Computed values

Crystal  Case  Method  Remark  Core-level Zn 2p3/2 binding-energy shift (relative to the substrate's own line) [eV]
clean a-InGaZnO4 slab  surface Zn atom (bonded to 3 O, and to Cl of the adsorbate; 1.7 Å below the adsorbate-free surface's top heavy atom) beside reacted BCl3 (split into BCl2 (on O and Zn) and Cl (on Ga)), coverage 0.86 × 10¹⁴ cm⁻²  HSE06 ΔSCF on r2SCAN+rVV10 geometries  its lab check passed, but had no case like this; one small patch, and a learned potential made the glass; other products may be lower  0.55